DFT results

Crystal & System & Theory & Remark & ν̃_harm of the band's lowest-wavenumber component [cm⁻¹] & Highest harmonic normal-mode frequency within the band [cm⁻¹] \\
\hline
α-cristobalite SiO$_{2}$(101) surface with 4.9 single silanol groups per nm² & band of the antisymmetric deformation of CH3 bonded to N (8 modes per cell) at the reacting site after the step Hf-O-H* + SiH(NMe2)3 → Hf-O-SiH(NMe2)2* + HNMe2 (earlier: HfCl4 binds at O-H and loses Cl as HCl, then H2O replaces the grafted group's Cl with OH, releasing HCl (three times)), computational cell 1.6 nm² in area & r²SCAN+rVV10 & such values missed their lab check in r2SCAN+rVV10; the product may have lower forms & 1464 & 1519 \\